When the reaction HCHO* → HCO* + H* on Ru(0001) precovered with 1.3 PhEt per nm² (1.59 nm² cell, PhEt: ethylbenzene) is calculated with RPBE//rev-vdW-DF2 (remark: an adsorbed state may be short-lived), the reverse activation barrier from the separately adsorbed products is 0.60 eV.

We ran r2SCAN+rVV10//rev-vdW-DF2 on the reaction H2* → 2 H* on Ir(211) precovered with 1.8 CH2CHCH2 per nm² (1.09 nm² cell) (remark: the same calculation in rev-vdW-DF2 missed its lab check on clean surfaces' barriers; the saddle is mainly another motion than the bond's breaking) and found that its reverse activation barrier from the separately adsorbed products is 1.80 eV and its energy of the transition state relative to the gas-phase reactant is 0.05 eV.

When the reaction SiH3CH3* → CH3* + SiH3* on Ni/Si-terminated NiSi(111) precovered with 1.9 dmap per nm² (1.54 nm² cell, dmap: 1-dimethylamino-2-propoxide) is calculated with rev-vdW-DF2 (remark: this method missed its lab check on clean surfaces' barriers; the layer has a lower arrangement that the search missed; a lower path, on which other bonds change too, may exist), the reverse activation barrier from the separately adsorbed products is 2.94 eV and the energy of the transition state relative to the gas-phase reactant is 1.46 eV.

We ran rev-vdW-DF2 on the surface step MoBr4* + Si* → MoBr3* + SiBr* on the Si-terminated Mo3Si(110) surface carrying 17.7 preadsorbed Si per nm² (surface cell area 1.35 nm²) (remark: this method missed its lab check on clean surfaces' barriers; the surface itself rearranges; an adsorbed state may be short-lived; the barrier may be too high, as the path starts above the reactants' lowest state; the search may have missed a lower arrangement of the layer; a lower path, on which other bonds change too, may exist; the barrier may be too low, as DFT didn't follow the whole path; DFT didn't follow the whole path) and found that its reverse activation barrier from the separately adsorbed products is 2.36 eV.

When the surface step BH3* + F* → BH2* + HF* on an Mo(321) slab carrying 10.8 preadsorbed F atoms per nm² (surface cell area 1.11 nm²) is calculated with r2SCAN+rVV10//rev-vdW-DF2 (remark: the same calculation in rev-vdW-DF2 missed its lab check on clean surfaces' barriers), the reverse activation barrier from the separately adsorbed products is 0.46 eV.

When the elementary step SiH4* → SiH3* + H* on the Si termination of tetragonal WSi2(112) at 18.5 nm⁻² W precoverage (surface cell area 1.24 nm²) is calculated with optB88-vdW//rev-vdW-DF2 (remark: the same calculation in rev-vdW-DF2 missed its lab check on clean surfaces' barriers; an adsorbed state may be short-lived; the surface itself rearranges; the layer rearranges into a higher form than its reference, and a lower one may exist; the layer is metastable; only an estimate, as no saddle converged), the reverse activation barrier from the separately adsorbed products is 1.43 eV.

When the reaction H2* → 2 H* on Al/Co-terminated CoAl(110) precovered with 14.3 Al per nm² (surface cell area 0.91 nm²) is calculated with r2SCAN+rVV10//rev-vdW-DF2 (remark: the same calculation in rev-vdW-DF2 missed its lab check on clean surfaces' barriers; the slab's lower magnetic state isn't used), the reverse activation barrier from the separately adsorbed products is 1.55 eV and the energy of the transition state relative to the gas-phase reactant is 0.59 eV.

When the Si3H8* → SiH3SiHSiH3* + H* step on a CoSi(100) slab with Co/Si termination and 3.2 Me-amd per nm² already adsorbed (1.56 nm² cell, Me-amd: N,N'-dimethylacetamidinate) is calculated with optB88-vdW//rev-vdW-DF2 (remark: the same calculation in rev-vdW-DF2 missed its lab check on clean surfaces' barriers; the layer rearranges into a lower form than its reference; the layer has a lower arrangement that the search missed; the barrier may be far too high, as the path may not begin at the reactant's lowest pose), the reverse activation barrier from the separately adsorbed products is 1.01 eV.

We ran rev-vdW-DF2 on the reaction Si3H8* → SiH3SiH2* + SiH3* on Si-terminated tetragonal MoSi2(112) precovered with 5.6 I per nm² (surface cell area 1.24 nm²) (remark: this method missed its lab check on clean surfaces' barriers; the surface itself rearranges; the layer rearranges into a higher form than its reference, and a lower one may exist; the barrier may be far too high, as the path may not begin at the reactant's lowest pose; the search may have missed a lower arrangement of the layer; only an estimate, as no saddle converged) and found that its reverse activation barrier from the separately adsorbed products is 2.46 eV.